At the r2SCAN ΔSCF on r2SCAN+rVV10 geometries level, a Cl atom (in ClF, which has no bond to the surface; bonded to F; accepting an H bond from O) of reacted ClF3 (split into ClF2 (on La) and F (on La)) on hydroxylated hexagonal La$_{2}$O$_{3}$(0001) surface at a coverage of 10.0 OH nm⁻² (coverage 0.83 per nm²) (remark: not checked against measurements; one of several forms of this termination; the surface is metastable, as it has a lower form; other products may be lower) shows an initial-state term of ΔE$_{B}$(Cl 2p3/2) relative to Cl attached to 3 F in ClF$_{3}$ gas of -6.27 eV.